compound	space group	system	method	mean distance to the nearest neighbour [Å]	distance between the film's outermost nuclei [Å]	shortest distance between two atoms [Å]
MoSn2 (0001) surface	P6_222	film 12.3 angstroms in thickness	DFT-PBEsol	2.773	10.13	2.670